Computed values

According to r2SCAN+D4, ZrAs3 (Pnma) has a magnetic moment of 0.00 μB per atom.